DFT results

According to HSE06 hybrid DFT, a two-dimensional structure of rhombohedral ZrSnO3 [R-3, no. 148] (number of layers: 1) has an EA of 2.03 eV. According to BEEF-vdW, a neutral Se vacancy (site 1 of 3) in a sheet of Hf2Pt3S7Se3 (30-atom cell) (remark: doubtful) has an EA of 5.00 eV. According to HSE06 hybrid DFT, a (100) film of InAl2P2As (about 8 Å thick (on the ordered crystal's own axes), with Sb for the outermost As) has an EA of 3.99 eV. At the DFT-LDA level, As substituting for Se in a sheet of HgTeSe2 (1 in 24) shows an EA of 5.39 eV.